lutetium aluminium garnet in Ia-3d, #230 | hybrid DFT (HSE06) | theoretical energy band gap 6.6 eV [lab value: band gap = 7.0 eV (garnet)]